Computed values

| Compound | Space group | Case | Functional | Heat of formation [eV per atom] | experiment |
|---|---|---|---|---|---|
| AuGaCl5 | #21 | NM calculation | r2SCAN+D4 | -0.8 | - |
| MnRhAl2 | #139 | - | r²SCAN | -0.7 | - |
| Al2Te3 | #9 | - | r²SCAN | -0.5 | Al2Te3 (phase not stated): formation enthalpy = -319 kJ/mol |
| KPO2F2 | #80 | - | r2SCAN+rVV10 | -2.7 | - |
| H4P2O2 | #4 | - | r2SCAN+D4 | -0.7 | - |
| Ni2Co3O8 | #166 | - | r2SCAN+U | -1.0 | - |
| Mn4Si3C | P-43m | - | r²SCAN | 0.5 | - |
| Tl2HgSe4 | #122 | - | r2SCAN+rVV10 | -0.2 | - |